First-principles data

Crystal & Symmetry & Case & Method & off-diagonal fraction of the phonon thermal conductivity at 300 K in an r2SCAN+U BTE calculation with the mass of one atomic species changed [%] & Ratio of four-phonon to total scattering for heat-transporting modes at T = 300 K in an r2SCAN+U BTE calculation with the mass of one atomic species altered [%] & Mean free path Λ$_{50}$ at which the normalised cumulative κ$_{lat}$ reaches 0.5 (r²SCAN+U BTE, one element's mass modified, T = 300 K) [nm] & a-axis lattice thermal conductivity at 300 K (BTE, r2SCAN+U, atomic mass of one element modified) [W/m-K] & r2SCAN+U phonon thermal conductivity in the b direction at 300 K from the Boltzmann transport equation with one element's atomic mass changed [W/m-K] & c-axis lattice thermal conductivity at 300 K from the Boltzmann transport equation in r2SCAN+U with the atomic mass of one element modified [W/m-K] \\
\hline
2H-barium nickelate & - & temperature: 300, mass of: Ba, mass: 40.0 & Boltzmann equation in r2SCAN+U+rVV10, with Ba's mass set to 40 & 3.02 & 16.6 & 17.2 & 4.12 & 4.12 & 32.37 \\
tetragonal Ca1 O8 Th1 V2 & I-4 & temperature: 300, mass of: Ca, mass: 232.0 & Boltzmann equation in r2SCAN+U, with Ca's mass set to 232 & 8.68 & 4.8 & 32.4 & 3.94 & 3.94 & 3.02 \\
CuBe4O4F & P-3m1 & temperature: 300, grain: 20, mass of: F, mass: 59.0 & Boltzmann equation in r2SCAN+U, with F's mass set to 59 & 0.15 & 9.4 & 61.7 & 133.02 & 133.02 & 54.56 \\
CuBe2CoO4 & P-3m1 & temperature: 300, mass of: Co, mass: 27.0 & Boltzmann equation in r2SCAN+U, with Co's mass set to 27 & 0.14 & 6.2 & 78.5 & 158.42 & 158.42 & 60.18 \\
orthorhombic potassium cuprate(III) & Cmcm & temperature: 300, mass of: K, mass: 14.5 & Boltzmann equation in r2SCAN+U, with K's mass set to 14.5 & 3.89 & 15.8 & 14.1 & 2.47 & 3.82 & 16.20 \\
monoclinic Cu2 Mg1 O4 & P2/m & temperature: 300, mass of: Mg, mass: 68.0 & Boltzmann equation in r2SCAN+U, with Mg's mass set to 68 & 1.27 & 9.3 & 31.1 & 7.28 & 41.12 & 7.55 \\
delafossite CuAlO2 & R-3m & temperature: 300, mass of: Al, mass: 58.9 & Boltzmann equation in r2SCAN+U, with Al's mass set to 58.9 & 0.31 & 9.9 & 181.4 & 41.99 & 41.99 & 68.75 \\
orthorhombic O4 Pt1 Ti1 & Cmmm & temperature: 300, mass of: Pt, mass: 47.9 & Boltzmann equation in r2SCAN+U, with Pt's mass set to 47.9 & 1.58 & 9.1 & 41.7 & 19.94 & 17.50 & 43.49 \\
hexagonal Mg2 O8 W3 & P6$_{3}$mc & temperature: 300, mass of: Mg, mass: 65.4 & Boltzmann equation in r2SCAN+U, with Mg's mass set to 65.4 & 1.24 & 1.9 & 97.2 & 21.26 & 21.26 & 10.23 \\
monoclinic Bi1 Lu7 Mo4 O24 & P2 & temperature: 300, mass of: Bi, mass: 175.0 & Boltzmann equation in r2SCAN+U, with Bi's mass set to 175 & 25.41 & 10.3 & 32.3 & 2.17 & 2.67 & 2.13 \\
Pt2TiO6 & P42/mnm & temperature: 300, mass of: Pt, mass: 47.9 & Boltzmann equation in r2SCAN+U, with Pt's mass set to 47.9 & 1.62 & 5.8 & 70.0 & 29.19 & 29.19 & 37.30 \\
O3-lithium cobalt oxide & - & temperature: 300, mass of: Li, mass: 108.0 & Boltzmann equation in r2SCAN+U, with Li's mass set to 108 & 0.00 & 18.0 & 21.2 & 34.09 & 34.09 & 4.65 \\